## Al1 Sc1 (space group Pm-3m), free-standing wire, 0.47 nm across and running along [100],, 3 atoms per repeat, as Al2Sc, 300 K, current along the wire
PBEsol on rescaled r2SCAN geometries results
remark: not checked against measurements; the relaxation wasn't fully converged
ballistic conductance (Fermi level shifted by -0.2 eV): 2.20 G₀
ballistic conductance (Fermi level shifted by -0.1 eV): 2.90 G₀
ballistic conductance (Fermi level shifted by +0.1 eV): 2.58 G₀
ballistic conductance (Fermi level shifted by +0.2 eV): 3.28 G₀

## N1 W2 (space group I4_1/amd), free-standing wire, 0.78 nm across and running along [110],, 24 atoms per repeat, as W16N8, 300 K, current along the wire
PBEsol on rescaled r2SCAN geometries results
remark: not checked against measurements; partly reconstructed from the ideal cut; functionals differ widely on its moments; its moments gain little, and may vanish with more k-points
ballistic conductance (Fermi level shifted by -0.2 eV): 2.01 G₀
ballistic conductance (Fermi level shifted by -0.1 eV): 1.75 G₀
ballistic conductance (Fermi level shifted by +0.1 eV): 1.59 G₀
ballistic conductance (Fermi level shifted by +0.2 eV): 1.82 G₀

## Al1 Ni1 (space group Pm-3m), free-standing wire, 1.94 nm across and running along [110],, 102 atoms per repeat, as Al51Ni51, 300 K, current along the wire
RPBE on rescaled r2SCAN geometries results
remark: not checked against measurements
ballistic conductance (Fermi level shifted by -0.2 eV): 23.8 G₀
ballistic conductance (Fermi level shifted by -0.1 eV): 22.9 G₀
ballistic conductance (Fermi level shifted by +0.1 eV): 22.9 G₀
ballistic conductance (Fermi level shifted by +0.2 eV): 25.1 G₀

## Ag (space group Fm-3m), free-standing wire, 2.29 nm across and running along [110],, 69 atoms per repeat, 300 K, current along the wire
RPBE on rescaled r2SCAN geometries results
remark: not checked against measurements
ballistic conductance: 47.8 G₀
ballistic conductance per cross-sectional area: 0.856 ×10¹⁵ S/m²
ratio to the bulk's ballistic conductance per area: 0.988
ratio to the bulk's conductivity (at the same constant relaxation time): 0.909

## Al2 Pt1 (space group Fm-3m), free-standing wire, 0.56 nm across and running along [110],, 6 atoms per repeat, as Al4Pt2, 300 K, current along the wire
RPBE on rescaled r2SCAN geometries results
remark: not checked against measurements; partly reconstructed from the ideal cut; very sensitive to the Fermi level
ballistic conductance (Fermi level shifted by -0.2 eV): 1.18 G₀
ballistic conductance (Fermi level shifted by -0.1 eV): 1.25 G₀
ballistic conductance (Fermi level shifted by +0.1 eV): 3.45 G₀
ballistic conductance (Fermi level shifted by +0.2 eV): 2.27 G₀

## Si2 Ti1 (space group Cmcm), free-standing wire, 1.36 nm across and running along [100],, 36 atoms per repeat, as Ti12Si24, 300 K, current along the wire
RPBE on rescaled r2SCAN geometries results
remark: not checked against measurements; functionals differ widely on its moments; its moments gain little, and may vanish with more k-points
ballistic conductance (Fermi level shifted by -0.2 eV): 8.05 G₀
ballistic conductance (Fermi level shifted by -0.1 eV): 9.11 G₀
ballistic conductance (Fermi level shifted by +0.1 eV): 6.81 G₀
ballistic conductance (Fermi level shifted by +0.2 eV): 6.80 G₀

## Rh (space group Fm-3m), free-standing wire, 0.98 nm across and running along [100],, 21 atoms per repeat, 300 K, current along the wire
RPBE on rescaled r2SCAN geometries results
remark: not checked against measurements; functionals differ widely on its moments
ballistic conductance (Fermi level shifted by +0.2 eV): 13.7 G₀

## Si1 Ti1 (space group Pnma), free-standing wire, 0.82 nm across and running along [001],, 18 atoms per repeat, as Ti9Si9, 300 K, current along the wire
r²SCAN results
remark: not checked against measurements; magnetic here, unlike the bulk, perhaps spuriously; another spin state competes; another spin state is nearly tied, and may conduct very differently; very sensitive to the Fermi level; a lower magnetic state may have been missed
ballistic conductance: 1.59 G₀
ballistic conductance per cross-sectional area: 0.232 ×10¹⁵ S/m²
ratio to the bulk's ballistic conductance per area: 0.999
ratio to the bulk's conductivity (at the same constant relaxation time): 0.731
share of the ballistic conductance in the majority spin channel: 34 %

## Al3Ti (space group I4/mmm), free-standing 1.02 nm diameter [100] nanowire, D022 structure, 20 atoms per repeat, as Al15Ti5, 300 K, current along the wire
r²SCAN results
remark: not checked against measurements; magnetic here, unlike the bulk, perhaps spuriously; functionals differ widely on its moments; a lower magnetic state may have been missed
ballistic conductance: 3.41 G₀
ballistic conductance per cross-sectional area: 0.323 ×10¹⁵ S/m²
ratio to the bulk's ballistic conductance per area: 0.587
ratio to the bulk's conductivity (at the same constant relaxation time): 0.383
share of the ballistic conductance in the majority spin channel: 42 %

## C1 W1 (space group P-6m2), free-standing wire, 1.49 nm across and running along [10-10],, 84 atoms per repeat, as W42C42, 300 K, current along the wire
r²SCAN results
remark: not checked against measurements; magnetic here, unlike the bulk, perhaps spuriously; functionals differ widely on its moments; the k-mesh may miscount a channel
ballistic conductance (Fermi level shifted by -0.2 eV): 3.17 G₀
ballistic conductance (Fermi level shifted by -0.1 eV): 2.55 G₀
ballistic conductance (Fermi level shifted by +0.1 eV): 4.13 G₀
ballistic conductance (Fermi level shifted by +0.2 eV): 5.36 G₀

## Nb (space group Im-3m), free-standing wire, 1.54 nm across and running along [110],, 48 atoms per repeat, 300 K, current along the wire
PBEsol on rescaled r2SCAN geometries results
remark: not checked against measurements; functionals differ widely on its moments; its moments gain little, and may vanish with more k-points
ballistic conductance: 13.6 G₀
ballistic conductance per cross-sectional area: 0.576 ×10¹⁵ S/m²
ratio to the bulk's ballistic conductance per area: 0.301
ratio to the bulk's conductivity (at the same constant relaxation time): 0.104

## Pt1 Si1 (space group Pnma), free-standing wire, 0.98 nm across and running along [100],, 28 atoms per repeat, as Pt14Si14, 300 K, current along the wire
PBEsol on rescaled r2SCAN geometries results
remark: not checked against measurements; partly reconstructed from the ideal cut
ballistic conductance: 3.08 G₀
ballistic conductance per cross-sectional area: 0.320 ×10¹⁵ S/m²
ratio to the bulk's ballistic conductance per area: 0.712
ratio to the bulk's conductivity (at the same constant relaxation time): 0.403

## TaC (space group Fm-3m), free-standing 0.79 nm diameter [110] nanowire, 14 atoms per repeat, as Ta7C7, 300 K, current along the wire
RPBE on rescaled r2SCAN geometries results
remark: not checked against measurements; functionals differ widely on its moments
ballistic conductance (Fermi level shifted by -0.2 eV): 4.35 G₀
ballistic conductance (Fermi level shifted by -0.1 eV): 3.90 G₀
ballistic conductance (Fermi level shifted by +0.1 eV): 4.64 G₀
ballistic conductance (Fermi level shifted by +0.2 eV): 3.91 G₀

## Al3Zr (space group I4/mmm), free-standing 0.56 nm diameter [110] nanowire, D023 structure, 8 atoms per repeat, as Al6Zr2, 300 K, current along the wire
PBEsol on rescaled r2SCAN geometries results
remark: not checked against measurements; partly reconstructed from the ideal cut
ballistic conductance: 2.62 G₀
ballistic conductance per cross-sectional area: 0.839 ×10¹⁵ S/m²
ratio to the bulk's ballistic conductance per area: 1.93
ratio to the bulk's conductivity (at the same constant relaxation time): 1.94
share of the ballistic conductance in the majority spin channel: 57 %

## Ni2 Si1 (space group Pnma), free-standing wire, 0.47 nm across and running along [100],, 8 atoms per repeat, as Ni5Si3, 300 K, current along the wire
RPBE on rescaled r2SCAN geometries results
remark: not checked against measurements; functionals differ widely on its moments
ballistic conductance: 1.55 G₀
ballistic conductance per cross-sectional area: 0.667 ×10¹⁵ S/m²
ratio to the bulk's ballistic conductance per area: 1.01
ratio to the bulk's conductivity (at the same constant relaxation time): 0.712
share of the ballistic conductance in the majority spin channel: 46 %

## Pd2Al3 (space group P-3m1), free-standing 0.76 nm diameter [2-1-10] nanowire, 12 atoms per repeat, as Al7Pd5, 300 K, current along the wire
PBEsol on rescaled r2SCAN geometries results
remark: not checked against measurements; partly reconstructed from the ideal cut
ballistic conductance: 3.40 G₀
ballistic conductance per cross-sectional area: 0.586 ×10¹⁵ S/m²
ratio to the bulk's ballistic conductance per area: 1.05
ratio to the bulk's conductivity (at the same constant relaxation time): 0.623